[DFT (LDA)] In2GaAlS6 (space group R3, rhombohedral) (remark: doubtful: it includes the strain energy of another functional's geometry): energy of mixing from Ga3AlS6 and In3AlS6 in the R3 structure = 12.54 meV/atom